Simulation summary

Task: estimate the r²SCAN result for Hf$_2$NbWC$_4$ in P6$_3$/mmc.
Answer: bulk modulus B$_0$ 300 GPa

Task: estimate the r²SCAN+D4 result for Ge$_8$AsTe in Cmc2$_1$.
Answer: bulk modulus B$_0$ 36 GPa

Task: estimate the r²SCAN result for Ti$_2$TcBe in P4/mmm.
Answer: bulk modulus B$_0$ 155 GPa

Task: estimate the r²SCAN result for Mg$_3$Hf$_5$O$_{13}$ in P1.
Answer: bulk modulus B$_0$ 159 GPa

Q: What does r²SCAN+U give for Fe$_8$VO$_3$(PO$_4$)(P$_2$O$_7$)$_3$ in P1?
A: The bulk modulus B$_0$ is 105 GPa.

Q: What does r²SCAN+rVV10 give for La$_{10}$C$_2$O$_3$N$_5$ in C2/m?
A: The bulk modulus B$_0$ is 125 GPa.

Q: What does r²SCAN give for ScTi$_2$VO$_6$ in R3?
A: The bulk modulus B$_0$ is 202 GPa.

Task: estimate the PBEsol result for La$_3$Mg$_3$Ni$_2$Ag in P$\bar{6}$2m.
Answer: bulk modulus B$_0$ 59 GPa

Task: estimate the r²SCAN+rVV10 result for Rb$_4$Hf$_5$O$_{12}$ in P$\bar{3}$.
Answer: bulk modulus B$_0$ 92 GPa

Task: estimate the r²SCAN result for Pd3ErSi2 in Imma.
Answer: bulk modulus B$_0$ 155 GPa

Task: estimate the r²SCAN result for Zr$_3$C$_2$ in Fddd.
Answer: bulk modulus B$_0$ 162 GPa

Q: What does r²SCAN give for ordered Ga$_{0.75}$Al$_{0.25}$N in Pmn2$_1$?
A: The bulk modulus B$_0$ is 201 GPa.

Task: estimate the r²SCAN result for PdAg3 in Pmm2.
Answer: bulk modulus B$_0$ 121 GPa

Task: estimate the r²SCAN+U+rVV10 result for Cu$_3$O$_4$ in C2/m.
Answer: bulk modulus B$_0$ 137 GPa

Task: estimate the r²SCAN result for Ba$_3$YIn$_2$O$_4$ in P$\bar{4}$2$_1$m.
Answer: bulk modulus B$_0$ 54 GPa

Task: estimate the r²SCAN result for ZnAl$_{12}$ in R$\bar{3}$.
Answer: bulk modulus B$_0$ 93 GPa

Q: What does r²SCAN give for Ba$_2$PdGe$_3$ in P6/mmm?
A: The bulk modulus B$_0$ is 54 GPa.

Task: estimate the r²SCAN+rVV10 result for PtCu$_2$Zn in P4/mmm.
Answer: bulk modulus B$_0$ 189 GPa

Task: estimate the r²SCAN result for ScNi$_2$P$_2$ in P$\bar{3}$m1.
Answer: bulk modulus B$_0$ 141 GPa

Task: estimate the PBEsol result for Rh3TlAl2 in P4/mmm.
Answer: bulk modulus B$_0$ 178 GPa

Task: estimate the r²SCAN+U+rVV10 result for Cr$_9$Si$_2$O$_{15}$(CH$_3$)$_2$(BO$_3$) in P$\bar{1}$.
Answer: bulk modulus B$_0$ 51 GPa

Task: estimate the r²SCAN+U result for LiMoO$_2$ in Fd$\bar{3}$m.
Answer: bulk modulus B$_0$ 104 GPa

Q: What does r²SCAN give for Ba$_3$Si$_4$ in Cmcm?
A: The bulk modulus B$_0$ is 35 GPa.

Q: What does r²SCAN give for Co$_2$CuTe in P$\bar{3}$m1?
A: The bulk modulus B$_0$ is 43 GPa.

Task: estimate the r²SCAN+rVV10 result for GaSe$_2$ in P$\bar{1}$.
Answer: bulk modulus B$_0$ 23 GPa

Task: estimate the r²SCAN result for Fe$_2$TiSi in Cm.
Answer: bulk modulus B$_0$ 170 GPa

Q: What does LDA give for Pd$_5$Cd in C2/m?
A: The bulk modulus B$_0$ is 201 GPa.

Task: estimate the r²SCAN result for ordered Sc$_{0.25}$In$_{0.5}$Ga$_{0.25}$N in Pmn2$_1$.
Answer: bulk modulus B$_0$ 154 GPa

Q: What does r²SCAN give for RbOH in Cmc2$_1$?
A: The bulk modulus B$_0$ is 26 GPa.

Task: estimate the r²SCAN+rVV10 result for RbCu$_2$TaSe$_4$ in I$\bar{4}$m2.
Answer: bulk modulus B$_0$ 17 GPa

Task: estimate the r²SCAN result for AuZnAl in F$\bar{4}$3m.
Answer: bulk modulus B$_0$ 106 GPa

Task: estimate the r²SCAN result for SrCdB$_8$O$_{14}$ in Pm.
Answer: bulk modulus B$_0$ 143 GPa